Computed values

MACE-MPA-0 (machine-learned potential) gives Pd$_2$Co$_3$ (R-3m) a bulk modulus of 181 GPa.
DFT (PBEsol) gives InGa$_3$P$_4$ (P-4m2) a bulk modulus of 80 GPa.
PET-OMat-S (machine-learned potential) gives Pt$_2$PdNiGe$_4$ (Pm) a bulk modulus of 131 GPa.
rigid-ion Morse (force field) gives Mg$_2$SnGeO$_6$ (R3) a bulk modulus of 165 GPa.
PET-MAD-S 1.6 (machine-learned potential) gives Li$_2$PbPSb (P4mm) a bulk modulus of 37 GPa.
PET-OMAD-S (machine-learned potential) predicts that Pt$_6$GaPb (P4/mmm) has a bulk modulus of 194 GPa.
DFT (PBEsol) predicts that NaInRe2O8 (I-4) has a bulk modulus of 22 GPa.
Experiment gives W (Im-3m) a bulk modulus of 311 GPa (293 K). PET-OMAD-S (machine-learned potential) predicts that body-centered cubic wolfram has a bulk modulus of 295 GPa.
PET-OMAD-S (machine-learned potential) predicts that In$_4$PSb$_3$ (Pmm2) has a bulk modulus of 46 GPa.
In experiments on GaN (rock salt, Fm-3m), the bulk modulus is 208 GPa (high-pressure phase, bulk sample, high-pressure X-ray diffraction). PET-OMat-S (machine-learned potential) gives gallium mononitride (GaN) (Fm-3m) (on the lattice of AlN) a bulk modulus of 358 GPa.
As measured, Pd (Fm-3m) has a bulk modulus of 189 GPa (fcc). DFT (PBE) gives fcc palladium a bulk modulus of 169 GPa.
PET-OMat-S (machine-learned potential) gives Zr$_2$AgIn (P4mm) a bulk modulus of 84 GPa.
DFT (PBEsol) gives TiWAl6 (P4/mmm) a bulk modulus of 132 GPa.
PBE+D3(BJ) gives ordered GaTe0.25Se0.25S0.5 (No. 156) a bulk modulus of 32 GPa.
DFT (r2SCAN) gives InGa$_3$Sb$_4$ (Amm2) a bulk modulus of 49 GPa.
Experimentally, Ta (Im-3m) has a bulk modulus of 200 GPa (bcc). DFT (PBE) predicts that elemental tantalum (Ta) (Im-3m) has a bulk modulus of 196 GPa.